DFT results

[SevenNet-l3i5 (machine-learned potential)] monoclinic In₂Y₄O₉ (space group Cm) (remark: doubtful: the cell and its end members may not have kept one structure): alloy formation enthalpy from the C2/m parent compounds Y₂O₃ and In₂O₃ = 31.52 meV/atom